Mo<sub>5</sub>Ti (space group #65) was studied in PBEsol+DMFT, where its calculated E<sub>g</sub> equals 0.0 eV.